Simulation summary

formula, symmetry, case, functional, result, experimental value
3R-InSe, -, uniaxially strained by -1.6% along [11-20], r2SCANh, calculated smallest direct gap 1.364 eV, "unstrained InSe (rhombohedral, R3m): smallest direct gap = 1.35 eV"
InGaAl2N4, R3m, -2.4% biaxial strain in the (0001) plane, SCAN+rVV10, "energy relative to the unstrained cell 18.22 meV/atom; mean in-plane stress, positive in tension -10.63 GPa", -